DFT results

## wurtzite AlN (P6₃mc, No. 186), Mn on the Al site, charge +2, spin 1, about C3v symmetry, nucleus: Mn with 4 N at 1.80 to 1.81 Å, part of the defect and with the most spin
r2SCAN on HSE06 geometries results
remark: transition-metal guests' couplings missed their lab check; the orbital term is left out, and may be large
⁵⁵Mn Fermi contact parameter: -59.4 MHz
axial hyperfine constant b(⁵⁵Mn) (A∥ = A_iso + 2b): 8.86 MHz